crystal & system & theory & remark & energy cost of removing a neutral chlorine atom with all atomic positions fixed [eV] \\
\hline
(110)-oriented aluminum with 6.7 × 10¹⁴ chlorine atoms/cm² added to its bare surface & recoil ejection of Cl from the surface, outermost Cl atom with 1 Cl-Al bond to the surface, recoil along the outward surface normal, 0.90 nm² cell, 0 K & r²SCAN+rVV10 on r²SCAN geometries & the same calculation in r2SCAN missed its lab check on differences between elements' cohesive energies & 3.83 \\